First-principles data

Crystal  Space group  Functional  Calculated band gap [eV]
Ba5In3HfTa3O18  C2/m  G0W0 with spin-orbit coupling  4.67